Computed values

With PET-MAD-S 1.6 (machine-learned potential), we obtain for tetragonal ZnTiMg (P4/nmm, #129) a V/N of 17.7 Å^3/atom. With PBEsol, we obtain for monoclinic BiInTe₂ (Cm, #8) a V/N of 33.1 Å^3/atom. Calculations on monoclinic Ni₂WTiSi₂ (P2₁/m, #11) with r²SCAN yield a V/N of 12.7 Å^3/atom. Calculations on orthorhombic ordered Mg₀.₄Cd₀.₅Hg₀.₁Te (C222, #21) with PBEsol yield a V/N of 33.9 Å^3/atom.